With DFT (r2SCAN), we obtain for an O atom (bonded to 4 In; 3.97 Å from the defect) at interstitial H (charge -1; as H on metal; nearest metals In at 1.8 Å, In at 2.6 Å, In at 2.9 Å, In at 3.0 Å and In at 3.1 Å) in amorphous In-Ga-Zn-O (In:Ga:Zn = 10:1:1) (remark: such values missed their lab check; a learned potential made the glass; the structure isn't a minimum in HSE06; usually not the lowest form at this charge) an electric quadrupole coupling constant C_Q of the O-17 nucleus of -1.52 MHz and an electric field gradient asymmetry parameter of 0.12. With HSE06-D3(BJ)//r2SCAN+rVV10, we obtain for the ligand transfer O* + BBr3 → O-BBr2* + Br*, which hands Br to a top In atom (originally bonded to 5 O) on clean bixbyite In$_{2}$O$_{3}$(111) (1.78 nm² cell) (remark: not checked against measurements; includes a rearrangement of the surface; the ligand ends on another atom) an E(product) − E(separated reactants) of -2.12 eV. With PBEsol on HSE06 geometries, we obtain for an O vacancy with added H (charge +1; 5.7 Å into the amorphous SiO2 from the interface; nearest its centre are H at 0.1 Å, Si at 1.6 Å and Si at 1.6 Å) in a stack of amorphous SiO2 on amorphous InGaZnO4 (model 2) (remark: atoms' shifts narrowly missed their lab check; one small model of the interface) a defect-induced initial-state O 1s binding-energy shift for one atom 2.6 Å from the defect center (higher-valued of 2 site types at that distance) of 1.53 eV, a defect-induced initial-state ΔE$_{B}$(O 1s) for one atom at a distance of 3.0 Å from the defect center of 0.84 eV, a defect-induced initial-state ΔE$_{B}$(O 1s) for one atom at a distance of 3.2 Å from the defect center of 0.76 eV, a defect-induced initial-state ΔE$_{B}$(Si 2p) for one atom at a distance of 3.3 Å from the defect center of 0.87 eV, a defect-induced Si 2p core-level binding energy shift (initial-state approximation, mean of 2 atoms at 3.5 Å from the defect centre) of 0.88 eV and a defect-induced initial-state ΔE$_{B}$(Si 2p) for one atom at a distance of 3.7 Å from the defect center of 0.69 eV. With DFT (r2SCAN), we obtain for a near-interface Ge dangling bond with three Ge back-bonds at GeO$_{2}$/Ge(001) (1.5 Å into the Ge from interface 2, total charge 0, reaction: Ge-H + H′2 → Ge-H′ + HH′) (remark: one path at one site in one model; only H's modes are counted; not checked against measurements) a ZPE correction to the forward barrier (H) of -0.024 eV, a zero-point energy contribution to the forward reaction barrier for deuterium of -0.017 eV, a change in reverse barrier height due to zero-point energy, H case of -0.019 eV, a zero-point energy correction to the reverse barrier for deuterium of -0.014 eV, a ZPE correction to ΔE$_{rxn}$ with ordinary hydrogen (protium) of -0.004 eV and a ZPE correction to the reaction energy (D) of -0.003 eV. With r2SCAN+rVV10, we obtain for a substitutional strontium impurity at the aluminum site in GaAlSb$_{2}$ (P$\bar{4}$m2) (an ordered alloy) a number of unpaired electrons per defect of charge 0 of 1, a number of unpaired electrons per defect of charge -1 of 0.0 and a Sr site-projected magnetic moment inside the PAW augmentation sphere, defect charge 0 of 0.03 μ_B. Calculations on the cleavage of Al(CH$_{3}$)I$_{2}$* into Al(CH$_{3}$)I* and I* on Al/Cu-terminated η2-CuAl(001) (setting with b shortest and a longest) with harmonic transition-state theory on optB88-vdW//rev-vdW-DF2 (remark: the same calculation in rev-vdW-DF2 missed its lab check on barriers; the saddle has no imaginary mode on a rigid slab) yield a lg(k$_{fwd}$/s⁻¹) at 200 °C of 9.3, a lg(k$_{fwd}$/s⁻¹) at 300 °C of 9.9, a lg(k$_{fwd}$/s⁻¹) at 400 °C of 10.4, a common logarithm of the rate constant of the back reaction in s⁻¹ per site, at 300 °C and unit coverages of 10.1 and a base-10 logarithm of the reactive sticking coefficient at 300 °C of 0.0. Calculations on the complex formed by a substitutional fluorine impurity at the nitrogen site and a substitutional iron impurity at the gallium site in wurtzite gallium nitride (charge +2, spin 5/2, about Cs symmetry, nucleus: Ga with 4 N at 1.93 to 1.97 Å, 3.1 Å from the atom with the most spin, mean of 2 alike) with PBEsol on HSE06 geometries yield a ⁶⁹Ga nuclear quadrupole coupling eQV_zz/h of 11.1 MHz and a local spin population from Voronoi analysis of 0.015 electrons. With TASK on r2SCAN+rVV10 geometries, we obtain for a wurtzite-phase Al$_{0.67}$Sc$_{0.33}$N (0001) layer between two grounded Ti-terminated TiN (111) contacts (8 cation planes thick, ordered alloy with zigzag chains of the rarer cation, rock-salt TiN strained to fit the film, single domain, with Y in place of all the outermost cations at its top interface, at the bottom electrode) (remark: the same calculation in r2SCAN+rVV10 missed its lab check; the electrode is strained by up to 5.6%; an interface reacted; carriers spilled into the film in r2SCAN+rVV10, so barriers and fields reflect a pinned band edge, not the interface; includes any change in the interface's bonding) an electron barrier change ΔΦ$_{n}$ upon polarization switching (away from the electrode minus toward it) of -1.23 eV. With PBEsol ΔSCF on r2SCAN+rVV10 geometries, we obtain for a surface Ti atom (bonded to 5 O, and to N of the adsorbate; 0.7 Å below the adsorbate-free surface's top heavy atom) beside intact adsorbed benzotriazole on clean (101) face of TiO$_{2}$ in the anatase structure (coverage 0.86 per nm²) (remark: its lab check passed, but had no case like this; its calibration, in a metal, may not carry over; less sure, as electrons probably drifted into a level that the hole pulls down; less sure for a transition metal in a compound) a binding energy E$_{b}$ of the titanium 2p3/2 level with respect to the vacuum level of the surface without adsorbates (calibrated to one measured line) of 462.98 eV. Calculations on tetragonal (P42/nmc) ZrO2 with Ge on 3.12% of the cation sites and Sn on 3.12% of the cation sites (stress-free, one quasi-random Zr30GeSnO64 cell) with hybrid DFT (HSE06) (remark: not checked against measurements) yield an average ion-clamped dielectric constant ε$_{∞}$ of 4.69. Calculations on bare tetragonal SrTiO$_{3}$(001), SrO-ended, after 7.4 O per nm² were each replaced by 2 F (1.21 nm² cell) with r2SCAN+rVV10 (remark: a rebuilt layer, which a real surface needn't reach) yield an avg. Bader partial charge, added F on 3 Sr of -0.86 e and a mean bonded F-Sr interatomic distance, added F attached to 3 Sr of 2.473 angstrom. With DD-PBE0, we obtain for interstitial O in amorphous In-Ga-Zn oxide (In:Ga:Zn = 4:1:1) (mean over sites) (remark: a learned potential made the glass; not checked against measurements; it may sooner change its charge at most sites; a lower hop is often missed) a lowest single-hop barrier (charge -2, the spare oxide ion moves on) of 0.98 eV and a lowest single-hop barrier (charge 0, the O-O bond passes to another pair of O) of 1.43 eV. Calculations on the breaking of the Ti-O bond in a cluster model of TiO$_{2}$, Ti(OH)$_{3}$-OTi(OH)$_{3}$, on reaction with HF in the aqueous phase (4 further explicit waters, etchant at 1 mol/L, a path on which the metal first binds the new group) with B3LYP-D4/C-PCM (remark: this method missed its lab check; the metal has fewer neighbors than in many solids, so may react far more easily than its film; the metal may hold too few waters; ωB97M-V's barriers on metals are below measured ones; forms with a further bridge, which can be much lower, were left out) yield a Gibbs free energy increase at 25 °C between the two points that define the ωB97M-V barrier of 26.8 kJ mol⁻¹. With r2SCAN+rVV10, we obtain for the reaction H* + H* → H2(g) (recombinative desorption) at two neighbouring top atoms (Ga-H and Ga-H) on H-covered Al$_{0.5}$Ga$_{0.5}$N(0001) (H on three top atoms in four, 1.02 nm² cell) (remark: not checked against measurements; one random arrangement of the alloy) a reaction energy to the separated products of 2.37 eV, a reaction energy with the products still adsorbed of 2.01 eV and a gaseous product desorption energy of 0.37 eV. With r2SCAN-D4/SMD//B3LYP-D4 with 12 explicit outer waters, we obtain for the aqueous equilibrium [Ni(C5H7O2)(H2O)4]⁺ + C5H7O2⁻ ⇌ [Ni(C5H7O2)2(H2O)2] + 2 H2O (ligand, in any protonation state: acetylacetonate) (remark: the same calculation in ωB97M-V/SMD missed its lab check; the method's mean absolute error on like measurements is 2.9 log units) a common logarithm of the equilibrium binding constant at 25 °C of 8.3. With r2SCAN ΔSCF on HSE06 geometries, we obtain for a Ge atom (bonded to 2 Si at 2.40 to 2.41 Å and 2 Ge at 2.43 to 2.44 Å; 3.9 Å from the defect's centre; 4.9 Å into the Si0.5Ge0.5 from the interface) at a Si vacancy (charge -1; spin moment 1 μB; 2.1 Å into the Si0.5Ge0.5 from the interface) in a stack of pseudomorphic Si0.5Ge0.5 on Si(001) (remark: atoms' shifts narrowly missed their lab check; one small model of the interface; the mean of any spin-split line) a Ge 2p BE shift (reference: mean line position inside defect-free Si$_{0.5}$Ge$_{0.5}$) of -0.28 eV. Calculations on a C dangling bond (backed by three Si, a C adatom over a second-layer C) with added SH near the interface of SiO2 on the polar faces of 4H-SiC (0.4 Å into the amorphous SiO2 from interface 1, the Si face, (0001), of 4H-SiC against SiO2) with HISS (remark: one site in one model; a lower structure may be missing; the passivant also bonds to other atoms; the defect moves or rebonds away from this site; the same calculation in HSE06 missed its lab check) yield an ε(+2/+1) − E$_{VBM}$, 4H-SiC of 1.06 eV. Calculations on F on O's site next to Zr on Al's site in α-Al2O3 (R-3c) (charge +1, spin 1/2, about C1 symmetry, nucleus: Al with 6 O at 1.83 to 1.98 Å, 3.56 Å from the atom with the most spin) with PBEsol on HSE06 geometries yield a quadrupole coupling constant C$_{Q}$(²⁷Al) of -3.03 MHz and a local spin population from Voronoi analysis of 0.004 electrons. With r2SCAN+rVV10//rev-vdW-DF2, we obtain for Ni(cyclo[CCHCHCHCH])(CH2CHCH2) adsorbed on Ni/Si-terminated NiSi(010) (axes b < a < c) (remark: the same calculation in rev-vdW-DF2 missed its lab check; an adsorbate's ring lies on the surface, and has nearly left its metal) an energy of formation from Ni(s), CH$_{4}$(g) and H$_{2}$(g) of 7.59 eV. With r2SCAN+rVV10 on rev-vdW-DF2 geometries, we obtain for an ordered monolayer of the phosphonic acid C11H25O3P (R-PO(OH)2 → RPO3H* + H*, R = undecyl, H* on a surface anion) on pristine (110) surface of rutile SnO$_{2}$ (2.33 molecules per nm², 1 per cell) (remark: this kind of calculation missed its lab check; sensitive to the slab's thickness; such changes were mostly too negative; protons moved, so the layer isn't quite the equation's product) a work function shift ΔΦ on coating (vacuum-level step, excluding band bending) of -1.24 eV. Calculations on Si–Si bond rupture in aqueous medium with NH$_{2}$O⁻ as the etching species (silicon represented by the cluster SiH$_{2}$F–SiH$_{3}$) (3 further explicit waters, etchant at 1 mol/L, associative path) with LC-ωPBE-D3(BJ)/SMD//B3LYP-D4 (remark: this method missed its lab check; rough, as its top isn't a saddle) yield a Gibbs energy of activation at 25 °C taken as the largest increase from the reactants or any preceding minimum on or off the reaction path of 74.1 kJ mol⁻¹ and a log10 of the per-bond transition state theory rate in s⁻¹ at 25 °C in 1 M etchant of -0.2. Calculations on the reaction Ti(CH3)Cl3(g) + 2 SiH3Cl(g) → TiSi2(s) + CH4(g) + 5 HCl(g) with CCSD(T) with measured sublimation enthalpies and rev-vdW-DF2's formation energy of the solid yield a ΔH$_{rxn}$(298 K) of 1.82 eV. Calculations on an ordered monolayer of the thiol C10H5F17S (R-SH → RS* + ½ H2, R = 1H,1H,2H,2H-perfluorodecyl) on pristine (111) facet of Al (2.9 molecules per nm², 1 per cell) with rev-vdW-DF2 (remark: this kind of calculation missed its lab check; such changes were mostly too negative; a thicker slab binds a little more weakly) yield a work function shift relative to the uncoated surface of 0.25 eV. With DD-r2SCAN, we obtain for W on In's site next to interstitial F in InGaZnO4 (P2/m) (with its cations ordered, on the In site with 6 O neighbours at a mean 2.19 Å, net spin 0 μB at charge +2 and 1 μB at charge +1, in a metastable form at charge +1) (remark: such values missed their lab check) a PL FWHM (0 K, hole capture, initial charge +1) of 0.46 eV.